{"compound": "hydroxylated m-HfO2(-111) surface with terminal OH, bridging OH and H2O coverages of 2.3, 2.3 and 2.3 nm⁻²", "system": "Cl atom (bonded to Mo; accepting 2 H bonds from O) of intact adsorbed MoO2Cl2, coverage 0.76 per nm²", "method": "HSE06 ΔSCF on r2SCAN+rVV10 geometries", "remark": "its lab check passed, but had no case like this; a bond of the surface opens", "E_B(Cl 2p3/2) (adsorbate-free surface E_vac = 0, calibrated to one experimental line) [eV]": 203.08}
{"compound": "α-Al2O3 (0001) (hydroxylated, bridging OH: 15.3 nm⁻²)", "system": "Cl atom (in Cl2Si; bonded to Si; accepting an H bond from O; Cl-Si 2.23 Å) of the adsorbed product of the step O-H* + O-SiCl3* → (O)2SiCl2* + HCl (earlier: SiCl4 binds at O-H and loses Cl as HCl), coverage 0.73 per nm²", "method": "r2SCAN ΔSCF on r2SCAN+rVV10 geometries", "remark": "its lab check passed, but had no case like this; the product may have lower forms", "E_B(Cl 2p3/2) (adsorbate-free surface E_vac = 0, calibrated to one experimental line) [eV]": 202.64}